Computed values

Within SevenNet-0 (machine-learned potential), SrRu2SnO6 (#225) is found to have an energy of formation of -1.31 eV/atom.
Within PET-OMat-S (machine-learned potential), MgRuSn4 (I4/mcm) (+2.4% biaxial strain in the (001) plane, other dimensions held) is found to have an energy relative to the unstrained cell of 13.44 meV/atom and a mean in-plane stress, positive in tension of 3.797 GPa.
Within r²SCAN, γ-TiCu (P4/nmm) is found to have a lattice constant a of 3.104 Å, a lattice constant c of 5.874 Å, a density of 6.537 g/cm³ and a mean distance to the nearest neighbour of 2.583 Å. In experiments on TiCu (P4/nmm), a = 3.11 Å (TiCu type (B11), Ti-rich side). In experiments on TiCu (amorphous), the density is 6.25 g/cm³.
PtNiGeSi (#26) ((001)-plane biaxial strain: -0.5%) was studied in PET-OMat-S (machine-learned potential), where its volume equals 14.5 Å³/atom.
Cd2AsCl (#156) was studied in AM05, where its bulk modulus equals 29 GPa.
orthorhombic Li2NiO2 was studied in PBEsol+U, where its calculated band gap equals 2.58 eV.
Within HSE06@PBE, a two-dimensional crystal of ZnBi2Te4 (isotropic in-plane strain of +1.2%) is found to have an ionization energy of 5.30 eV.
SrRuO3 (I4/mcm) (+2% biaxial strain in the (001) plane) was studied in GGA-PBE, where its lattice constant a equals 5.665 Å, its lattice constant c equals 7.909 Å, its density equals 6.194 g/cm³, its mean distance to the nearest neighbour equals 2.121 Å, its shortest distance from Ru to its first shell of neighbours equals 1.977 Å and its longest distance from Ru to its first shell of neighbours equals 2.030 Å. As measured, unstrained SrRuO3 (orthorhombic, Pnma) has a density of 6.484 g/cm³.